Calculated properties

crystal  system  theory  remark  lowest segregation energy, referenced to an interstitial site in bulk Cu (negative values favour segregation) [eV]
H at the Σ13 (431) symmetric tilt grain boundary about [-111] in fcc Cu  solute concentration at the boundary of 1 atom/0.98 nm²  PBEsol  the same calculation in r2SCAN missed its lab check  -0.18
C at the Cu(111)/TaN(0001) coincidence interface with Ta-terminated WC-type TaN  area per solute 0.66 nm², supercell with 4:3 surface cells, rotation angle 30°, in-plane strains in TaN of -0.6% and -0.6%  r²SCAN  not checked against measurements; an idealized interface, with no sites tried inside the TaN; the two sides sheared, so it depends on the coverage  -2.02